Calculated properties

| compound | case | method | remark | result |
|---|---|---|---|---|
| uncovered (110) face of tungsten | F atom (bonded to 2 W of the surface; one of 2 alike) of reacted SF4 (split into S (on W) and 4 × F (on W)), adsorbate coverage of 0.88 per nm² | r2SCAN ΔSCF on r2SCAN+rVV10 geometries | not checked against measurements; other products may be lower | ΔE_B(F 1s) + Φ(adsorbate-free surface), relative to the average over 4 F bonded to S in gaseous SF4 -4.58 eV; initial-state part of the F 1s shift (relative to F bonded to S in gaseous SF4, a mean over 4 such atoms, after adding the adsorbate-free surface's work function) -0.94 eV; final-state (screening) part of the F 1s shift (relative to F bonded to S in gaseous SF4, a mean over 4 such atoms, after adding the adsorbate-free surface's work function) -3.64 eV |
| non-crystalline In2O3 | O atom (bonded to 4 In; 3.28 Å from the defect) at an O vacancy (charge 0; the missing O was bonded to 4 In; nearest metals In at 1.8 Å, In at 1.9 Å, In at 2.2 Å, In at 2.9 Å and In at 3.5 Å) | r²SCAN | not checked against measurements; a learned potential made the glass; it may ionize in a larger cell; with the core hole its sign may differ | ΔE_B(O 1s, initial state) with respect to the pristine-film O average 0.27 eV; defect-induced initial-state shift in the O 1s binding energy of the same atom 0.04 eV |